Compound  Theory  CIE L*  Color coordinate a*  CIELAB b*  CIELAB chroma
D019 GaFe3  r²SCAN  81  -1  3  3